First-principles data

We ran Boltzmann equation in r²SCAN+rVV10 on O1 V8 (C2/m) (temperature: 300, grain: 20) and found that its r2SCAN BTE mode-averaged phonon linewidth normalized by frequency at 300 K is 0.50 % and its fraction of the phonon thermal conductivity carried by interband tunneling at 300 K (r2SCAN BTE) is 0.00 %. We ran Boltzmann equation in r²SCAN on Gd4 Te7 (P-42m) (temperature: 300) and found that its r2SCAN BTE mode-averaged phonon linewidth normalized by frequency at 300 K is 0.90 % and its fraction of the phonon thermal conductivity carried by interband tunneling at 300 K (r2SCAN BTE) is 6.07 %. When K2TiF6 (P-3m1) is calculated with Boltzmann equation in r²SCAN, the r2SCAN BTE mode-averaged phonon linewidth normalized by frequency at 300 K is 8.49 %. When ordered Ta0.5Nb0.5O2 (I41/a) (temperature: 300) is calculated with Boltzmann equation in r²SCAN, the r2SCAN BTE mode-averaged phonon linewidth normalized by frequency at 300 K is 3.16 % and the fraction of the phonon thermal conductivity carried by interband tunneling at 300 K (r2SCAN BTE) is 23.31 %. We ran Boltzmann equation in r²SCAN on ordered PbTe0.5S0.5 (R-3m) and found that its r2SCAN BTE mode-averaged phonon linewidth normalized by frequency at 300 K is 13.76 %. When SrH2Cl4 (Fdd2) is calculated with Boltzmann equation in r²SCAN, the r2SCAN BTE mode-averaged phonon linewidth normalized by frequency at 300 K is 39.64 %. We ran Boltzmann equation in r²SCAN+rVV10 on Li2Sn2Se3 (R-3m) (temperature: 300) and found that its r2SCAN BTE mode-averaged phonon linewidth normalized by frequency at 300 K is 13.74 %. When Ag2 Hg1 Se4 Si1 (I-42m) is calculated with Boltzmann equation in r²SCAN, the r2SCAN BTE mode-averaged phonon linewidth normalized by frequency at 300 K is 12.23 %. When Ge1 Li2 Te4 Tl2 (Ibam) (temperature: 300) is calculated with Boltzmann equation in r²SCAN+rVV10, the r2SCAN BTE mode-averaged phonon linewidth normalized by frequency at 300 K is 8.78 %. We ran Boltzmann equation in r²SCAN+rVV10 on Al1 In1 S2 Se1 (Cmc21) (remark: relaxed again to a b axis 8% shorter than its try's) and found that its r2SCAN BTE mode-averaged phonon linewidth normalized by frequency at 300 K is 1.85 %. When Ba1 H2 O1 (Pnma) (temperature: 300) is calculated with Boltzmann equation in r²SCAN, the r2SCAN BTE mode-averaged phonon linewidth normalized by frequency at 300 K is 23.87 %. We ran Boltzmann equation in r²SCAN on TlGaSi2O6 (I41/a) (temperature: 300) and found that its r2SCAN BTE mode-averaged phonon linewidth normalized by frequency at 300 K is 11.36 %. When Ag3 Te2 (P-421m) is calculated with Boltzmann equation in r²SCAN, the r2SCAN BTE mode-averaged phonon linewidth normalized by frequency at 300 K is 9.80 %. When Sc2InO (P63/mmc) (temperature: 300) is calculated with Boltzmann equation in r²SCAN, the r2SCAN BTE mode-averaged phonon linewidth normalized by frequency at 300 K is 0.73 % and the fraction of the phonon thermal conductivity carried by interband tunneling at 300 K (r2SCAN BTE) is 0.59 %.